Calculated properties

We ran optB86b-vdW on SnInNaF6 (space group No. 149) and found that its calculated band gap is 2.7 eV.

We ran PBEsol+DMFT on Ba3Fe2GeO9 (space group P-3m1) and found that its calculated band gap is 0.0 eV.

We ran PET-OMat-S (machine-learned potential) on TaIr2Al3 (space group P4/mmm) and found that its elastic constant C44 is 121.8 GPa, its Poisson's ratio (Hill average) is 0.275, its longitudinal speed of sound in a polycrystal is 5.246 km/s, its transverse speed of sound in a polycrystal is 2.922 km/s and its elastic Debye temperature is 394.9 K.

When 2H-CuYO2 ((10-10) plane strained biaxially by +1.2%) is calculated with r2SCAN, the mean electron effective mass is 0.73 m_e.

We ran r2SCAN on In4PtIrBa2 (space group No. 38) (+2% [010] uniaxial strain, lateral dimensions fixed) and found that its mean distance to the nearest neighbour is 2.895 Å, its shortest distance from Ba to its first shell of neighbours is 3.128 Å and its longest distance from Ba to its first shell of neighbours is 3.787 Å.

We ran AM05+U on AlZn7Eu2 (space group No. 115) (+2% [110] uniaxial strain) and found that its spin polarisation near the Fermi level is 1.78 % and its largest spin moment on one atom is 6.739 μB.

We ran PBEsol on SnLa4SbTe2 (space group No. 10) (lattice parameters set to La4SnAsTe2 values) and found that its density of states within about 0.2 eV of the Fermi level is 0.356 states/eV per atom, its shear modulus (Hill average) is 31.86 GPa, its Young's modulus (Hill average) is 82.45 GPa, its Poisson's ratio (Hill average) is 0.294, its longitudinal speed of sound in a polycrystal is 4.009 km/s and its transverse speed of sound in a polycrystal is 2.165 km/s.

We ran PBEsol on AlV3N2 (space group No. 194) and found that its lowest optical phonon at the zone centre (negative if imaginary) is 74.03 cm⁻¹.